{"compound": "TaNbP2", "space_group": "C2", "system": "biaxially strained by -1% in the (010) plane", "method": "DFT-PBE", "longest Nb–X distance (X = first-shell neighbor) [Å]": 2.533, "out-of-plane strain ε⊥ for the (010) orientation [%]": 0.943}